{"formula": "short-circuited Mo(110)/wurtzite Al0.67Sc0.33N(0001)/Mo(110) capacitor", "case": "8 cation planes thick, ordered alloy with zigzag chains of the rarer cation, bcc Mo strained to fit the film, abrupt single-domain model, with 1/3 N added for each outermost cation at its top interface, polarized toward the top interface", "xc": "RPBE on r2SCAN+rVV10 geometries", "remark": "not checked against measurements", "out-of-plane electric field in the film (negative when opposite to the polarization) [MV/cm]": 2.9}
{"formula": "shorted metal-ferroelectric-metal structure of Pca2_1 Hf0.5Zr0.5O2(001) with O-terminated RuO2(100) as top and bottom electrodes", "case": "8 cation planes thick, ordered alloy, rutile RuO2 strained to fit the film, abrupt single-domain model, polarization counted from cubic fluorite, with 1 O added for each outermost cation at its top interface, polarized toward the top interface", "xc": "PBEsol on r2SCAN+rVV10 geometries", "remark": "not checked against measurements; carriers spilled into the film in r2SCAN+rVV10, so barriers and fields reflect a pinned band edge, not the interface", "out-of-plane electric field in the film (negative when opposite to the polarization) [MV/cm]": 8.2}
{"formula": "shorted metal-ferroelectric-metal structure of Pca2_1 HfO2(001) with Ti-terminated TiN(111) as top and bottom electrodes", "case": "8 cation planes thick, rock-salt TiN strained to fit the film, abrupt single-domain model, polarization counted from cubic fluorite, with 1 O added for each outermost cation at its top interface, polarized away from the top interface", "xc": "r2SCAN+rVV10", "remark": "not checked against measurements", "out-of-plane electric field in the film (negative when opposite to the polarization) [MV/cm]": -1.4}
{"formula": "(0001)-oriented wurtzite Al0.67Sc0.33N between short-circuited titanium-terminated TiN(111) electrodes", "case": "8 cation planes thick, ordered alloy with zigzag chains of the rarer cation, rock-salt TiN strained to fit the film, abrupt single-domain model, with Al in place of all the outermost cations at its top interface, polarized toward the top interface", "xc": "PBEsol on r2SCAN+rVV10 geometries", "remark": "not checked against measurements; the electrode is strained by up to 5.6%", "out-of-plane electric field in the film (negative when opposite to the polarization) [MV/cm]": 5.5}